Formula & Space group & Case & Functional & Remark & Substitutional energy [eV] \\
\hline
LaNiIn & P31m, No. 157 & Zn dopant on an In site, 1 in 9 & r2SCAN & - & 0.6 \\
K$_3$Ta$_2$PbO$_9$ & P-3m1, No. 164 & Ba dopant on a K site (site 1 of 2), 1 in 6 & PBEsol & - & -4.6 \\
Ga$_3$AlN$_3$P & Pm, No. 6 & Zn dopant on a Ga site (site 1 of 3), 1 in 12 & MS-B86bl & doubtful: it includes the strain energy of another functional's geometry & 0.7 \\
Pt$_2$PdAu$_9$ & P4/mmm, No. 123 & Zn dopant on an Au site (site 2 of 4), 1 in 18 & PET-OMAD-S (machine-learned potential) & - & -1.0 \\